DFT results

Within HSE06, the Ti5Si (100) surface (#65) (slab thickness = 9.8 Å) is found to have a calculated bandgap energy of 0.00 eV.

Within HSE12s, the (010) surface of Y6N5F (C2/m) (15.5 Å film) is found to have a calculated bandgap energy of 0.00 eV.

SnPbGeBr6 (P312) was studied in GW (G0W0 from HSE06), where its calculated bandgap energy equals 3.34 eV.

Within HSE06, the CuPdHf (110) surface (#107) (slab thickness = 7.1 Å) is found to have a calculated bandgap energy of 0.00 eV.

the Mo3VTa2 (101) surface (#123) (slab thickness = 9.0 Å) was studied in LDA, where its calculated bandgap energy equals 0.00 eV.

the MnCaF6 (100) surface (#12) (slab thickness = 7.8 Å) was studied in HSE06, where its calculated bandgap energy equals 5.26 eV.

the In2PdCa (001) surface (#63) (slab thickness = 15.5 Å) was studied in GGA-PBEsol, where its calculated bandgap energy equals 0.00 eV.

Within r²SCAN, ordered Mo1.5W0.5Sb3 (#8) is found to have a calculated bandgap energy of 0.00 eV.